First-principles data

Sc2Hf3ZrN6 [C2/m] / r2SCAN meta-GGA / DOS(EF): 0.25 per eV per atom